Crystal, System, Method, Remark, Result
hydroxylated wurtzite ZnO(0001) with a bridging OH density of 5.6 × 10¹⁴ cm⁻², "C atom (in CH3; bonded to 3 H, and to Zn of the surface) of reacted AlMe3 (split into C2H6Al (on O) and CH3 (on Zn)), areal coverage of 0.92 per square nanometer", r2SCAN ΔSCF on r2SCAN+rVV10 geometries, not checked against measurements; the slab has an unscreened polarization field; other products may be lower, core-level C 1s binding-energy shift (relative to C bonded to 3 H and Al in gaseous AlMe3) -3.05 eV; initial-state part of the C 1s shift (relative to C bonded to 3 H and Al in gaseous AlMe3) -1.30 eV; final-state (screening) part of the C 1s shift (relative to C bonded to 3 H and Al in gaseous AlMe3) -1.75 eV
MgO, "Na on the Mg site, total magnetic moment 1 μB for q = 0 and 0 μB for q = -1", DD-r2SCAN, from an extrapolated curve; such values missed their lab check, "relaxation energy (charge 0, from the geometry of charge -1) 1.29 eV; Huang Rhys factor (charge 0, from the geometry of charge -1) 20"